Computed values

* amorphous SiO2 with 4.1 OH per nm², carrying the product of O-H* + RuCp2 → O-Ru(C5H5)* + CpH, H2 adsorbed, 1.45 nm² supercell: transition-state theory on r2SCAN+rVV10 (remark: not checked against measurements; one patch of a glass that a learned potential made; the precursor's own reaction is doubtful; the slab has a lower form) kB T² d ln k_des/dT for molecular desorption at 250 °C 0.29 eV, lg(A/s⁻¹) for desorption of the undissociated molecule, T = 250 °C 15.2, log10 of the molecular desorption rate constant in s⁻¹ at 150 °C 11.8, log10 of the molecular desorption rate constant in s⁻¹ at 250 °C 12.4, log10 of the molecular desorption rate constant in s⁻¹ at 350 °C 12.9